First-principles data

* the gas-phase dissociation NHEt → MeCH=NH + H, parent molecule: ethylaminyl radical: r2SCAN-D4//ωB97X-D3(BJ) (remark: not checked against measurements) 0 K bond dissociation energy 1.29 eV
* TiCl3(OH2) + Cl channel of gas-phase TiCl4(OH2) dissociation: r2SCAN-D4//ωB97X-D3(BJ) (remark: not checked against measurements) 0 K bond dissociation energy 3.66 eV
* Si(OH) + O channel of gas-phase SiO(OH) dissociation: ωB97M-V//ωB97X-D3(BJ) (remark: not checked against measurements) 0 K bond dissociation energy 5.63 eV
* SiH3CH + H channel of gas-phase CH2SiH3 dissociation, parent molecule: silylmethyl radical: CCSD(T)//ωB97X-D3(BJ) (remark: not checked against measurements) 0 K bond dissociation energy 4.39 eV